At the DFT-r2SCAN level, SrAl2Ge2 (space group P6_3/mmc) shows a magnetic moment per atom of 0.0 μB per atom.

At the r²SCAN+rVV10 level, Na3VSe4 (space group R3c) shows a magnetic moment per atom of 0.0 μB per atom.

At the r²SCAN+rVV10 level, Gd2IrTe (space group Pnma) shows a magnetic moment per atom of 0.0 μB per atom.

At the r²SCAN+rVV10 level, CsTa3SnSb4 (space group P6/mmm) shows a magnetic moment per atom of 0.0 μB per atom.